Compound; Space group; Theory; Result
K2CuAuCl6; I4/mmm; r²SCAN+rVV10 shifted to the HSE06 gap; "ordinary refractive index at 589 nm 0.75; refractive index at 589 nm for light polarized along c 2.34"
Nb13In2; P-1; DFT-r2SCAN; "minimum Nb–Nb interatomic distance 2.72 Å; nearest-neighbour bond length d(Nb–In) 2.89 Å"
RbMnAuCl6; C2; r²SCAN+U+rVV10; "electron effective mass along [010] 2.0 m_e; m_e* (2° from [101]) 7.5 m_e"
NiAu3As8; R-3; DFT-r2SCAN; "number of electrons in occupied 4p states per As atom 3.4; E_F-referenced center of mass of the occupied As 4p partial DOS -3.84 eV"
Ba5Y8Mn4O21; I4/m, tetragonal; r²SCAN+U; "number of electrons in occupied 5p states per Ba atom 5.8; occupied Ba 5p band centre relative to the VBM -12.56 eV; number of electrons in occupied 4d states per Y atom 1.2; occupied Y 4d band centre relative to the VBM -3.96 eV; number of electrons in occupied 3d states per Mn atom 5.2; occupied Mn 3d band centre relative to the VBM -3.00 eV"
Tl2TaBr4Cl2; C2/m, monoclinic; DFT-HSE06; computed bandgap energy 1.5 eV
Sc3SbTe3; I4_132, cubic; r²SCAN+rVV10; "modulus of the antimony nuclear quadrupole coupling e²Qq/h 3.60 MHz; max. NQR freq. (Sb) 1.08 MHz; electric field gradient V_zz at Te 4.21 ×10²¹ V/m²; electric field gradient asymmetry η at the tellurium nucleus 0.16"
NbCo9Al2; P4/mmm; DFT-r2SCAN; "absorption cross section per unit volume of a small sphere in water from 400 to 700 nm 12 μm²/μm³; absorption cross section per unit volume of a small sphere in water from 700 to 1350 nm 4.4 μm²/μm³"
Y2Co2Sn; Cmmm; DFT-r2SCAN; "number of electrons in occupied 4d states per Y atom 2.1; E_F-referenced center of mass of the occupied Y 4d partial DOS -2.12 eV; number of electrons in occupied 3d states per Co atom 7.8; E_F-referenced center of mass of the occupied Co 3d partial DOS -2.26 eV; number of electrons in occupied 5s states per Sn atom 1.4; E_F-referenced center of mass of the occupied Sn 5s partial DOS -7.53 eV"
Hf4GeC2As; P-6m2, hexagonal; DFT-r2SCAN; ρ × λ (worst axis) 48.7 ×10⁻¹⁶ Ω m²
HfPd4In3; I4/mmm, tetragonal; DFT-r2SCAN; "free-carrier plasma frequency 4.87 eV; Fermi-surface rms average of v_F 8.24 ×10⁵ m/s; ρ·λ 17.5 ×10⁻¹⁶ Ω m²; lowest free-carrier plasma energy 2.54 eV; maximum plasma frequency 5.69 eV; ρλ product along the best axis 13.1 ×10⁻¹⁶ Ω m²"
Sr2SeAt2; P-3m1; r²SCAN+rVV10; "electric field gradient V_zz at Sr 0.182 ×10²¹ V/m²; electric field gradient asymmetry η at the strontium nucleus 0.00; modulus of the strontium nuclear quadrupole coupling e²Qq/h 1.34 MHz; max. NQR freq. (Sr) 0.224 MHz; electric field gradient V_zz at Se -2.63 ×10²¹ V/m²; electric field gradient asymmetry η at the selenium nucleus 0.00"
RuRh3; P4/mmm, tetragonal; DFT-r2SCAN; "number of electrons in occupied 4d states per Ru atom 7.1; E_F-referenced center of mass of the occupied Ru 4d partial DOS -3.17 eV; number of electrons in occupied 4d states per Rh atom 8.1; E_F-referenced center of mass of the occupied Rh 4d partial DOS -3.15 eV"
TiNbI6; C2/m, monoclinic; DFT-HSE06; computed smallest direct gap 1.00 eV
VW14Mo; Cmmm, orthorhombic; DFT-r2SCAN; "avg. Bader charge (V) 0.88 e; avg. Bader charge (W) -0.07 e; avg. Bader charge (Mo) 0.08 e"
C4H20MnN4O18V6; P-1, triclinic; r²SCAN+U+rVV10; mean Mn spin magnetic moment including the spin polarization it induces 5 μ_B